We ran r²SCAN on NaAu(SO4)2 [P21/c] and found that its √⟨u²⟩ per Cartesian component for Na at 0 K is 0.085 Å, its √⟨u²⟩ per Cartesian component for Au at 0 K is 0.035 Å, its √⟨u²⟩ per Cartesian component for S at 0 K is 0.046 Å and its √⟨u²⟩ per Cartesian component for O at 0 K is 0.066 Å.
When vacancy-ordered double perovskite cesium hexachlorotungstate(IV) is calculated with r2SCAN+U+rVV10, the √⟨u²⟩ per Cartesian component for Cs at 0 K is 0.050 Å, the √⟨u²⟩ per Cartesian component for W at 0 K is 0.038 Å and the √⟨u²⟩ per Cartesian component for Cl at 0 K is 0.063 Å.
We ran r²SCAN on Ba3Rh2ZrO9 [P63/mmc] and found that its √⟨u²⟩ per Cartesian component for Ba at 0 K is 0.037 Å, its √⟨u²⟩ per Cartesian component for Rh at 0 K is 0.029 Å, its √⟨u²⟩ per Cartesian component for Zr at 0 K is 0.032 Å and its √⟨u²⟩ per Cartesian component for O at 0 K is 0.059 Å.
When Ho2Cu(SO4)2(TeO3)2 [P-1] is calculated with r²SCAN, the √⟨u²⟩ per Cartesian component for Ho at 0 K is 0.032 Å, the √⟨u²⟩ per Cartesian component for Cu at 0 K is 0.041 Å, the √⟨u²⟩ per Cartesian component for Te at 0 K is 0.033 Å, the √⟨u²⟩ per Cartesian component for S at 0 K is 0.041 Å and the √⟨u²⟩ per Cartesian component for O at 0 K is 0.060 Å.
When magnesium selenide (MgSe) [P63/m] is calculated with r2SCAN+rVV10, the √⟨u²⟩ per Cartesian component for Mg at 0 K is 0.062 Å and the √⟨u²⟩ per Cartesian component for Se at 0 K is 0.050 Å.
When Zr3Ti2Ga3 [P63/mcm] is calculated with r²SCAN, the √⟨u²⟩ per Cartesian component for Zr at 0 K is 0.037 Å, the √⟨u²⟩ per Cartesian component for Ti at 0 K is 0.044 Å and the √⟨u²⟩ per Cartesian component for Ga at 0 K is 0.041 Å.
We ran r²SCAN on Zr3Ni3Sb4 [I-43d] and found that its √⟨u²⟩ per Cartesian component for Zr at 0 K is 0.038 Å, its √⟨u²⟩ per Cartesian component for Ni at 0 K is 0.041 Å and its √⟨u²⟩ per Cartesian component for Sb at 0 K is 0.034 Å.
We ran r2SCAN+U on BaNi(SO4)2 [C2/m] and found that its √⟨u²⟩ per Cartesian component for Ba at 0 K is 0.041 Å, its √⟨u²⟩ per Cartesian component for Ni at 0 K is 0.042 Å, its √⟨u²⟩ per Cartesian component for S at 0 K is 0.042 Å and its √⟨u²⟩ per Cartesian component for O at 0 K is 0.063 Å.
When AuSbTe [C2/c] is calculated with r2SCAN+rVV10, the √⟨u²⟩ per Cartesian component for Au at 0 K is 0.037 Å, the √⟨u²⟩ per Cartesian component for Sb at 0 K is 0.039 Å and the √⟨u²⟩ per Cartesian component for Te at 0 K is 0.039 Å.
We ran r²SCAN on BaCu(PO4)F [P212121] and found that its √⟨u²⟩ per Cartesian component for Ba at 0 K is 0.039 Å, its √⟨u²⟩ per Cartesian component for Cu at 0 K is 0.042 Å, its √⟨u²⟩ per Cartesian component for P at 0 K is 0.040 Å, its √⟨u²⟩ per Cartesian component for O at 0 K is 0.060 Å and its √⟨u²⟩ per Cartesian component for F at 0 K is 0.065 Å.
When CaY2O4 [Fd-3m] is calculated with r²SCAN, the √⟨u²⟩ per Cartesian component for Ca at 0 K is 0.047 Å, the √⟨u²⟩ per Cartesian component for Y at 0 K is 0.035 Å and the √⟨u²⟩ per Cartesian component for O at 0 K is 0.056 Å.
We ran r2SCAN+rVV10 on SbAsP2 [Cm] and found that its √⟨u²⟩ per Cartesian component for Sb at 0 K is 0.042 Å, its √⟨u²⟩ per Cartesian component for As at 0 K is 0.046 Å and its √⟨u²⟩ per Cartesian component for P at 0 K is 0.054 Å.
When CaCuMg14O16 [Pmmm] is calculated with r²SCAN, the √⟨u²⟩ per Cartesian component for Ca at 0 K is 0.040 Å, the √⟨u²⟩ per Cartesian component for Cu at 0 K is 0.038 Å, the √⟨u²⟩ per Cartesian component for Mg at 0 K is 0.048 Å and the √⟨u²⟩ per Cartesian component for O at 0 K is 0.052 Å.
We ran r²SCAN on Ba2Sc2O5 [Pnma] and found that its √⟨u²⟩ per Cartesian component for Ba at 0 K is 0.036 Å, its √⟨u²⟩ per Cartesian component for Sc at 0 K is 0.042 Å and its √⟨u²⟩ per Cartesian component for O at 0 K is 0.061 Å.
We ran r²SCAN on CsTeF5 [Pnma] and found that its √⟨u²⟩ per Cartesian component for Cs at 0 K is 0.053 Å, its √⟨u²⟩ per Cartesian component for Te at 0 K is 0.045 Å and its √⟨u²⟩ per Cartesian component for F at 0 K is 0.079 Å.
We ran r2SCAN+U+rVV10 on Cs3MnCl5 [I4/mcm] and found that its √⟨u²⟩ per Cartesian component for Cs at 0 K is 0.051 Å, its √⟨u²⟩ per Cartesian component for Mn at 0 K is 0.055 Å and its √⟨u²⟩ per Cartesian component for Cl at 0 K is 0.072 Å.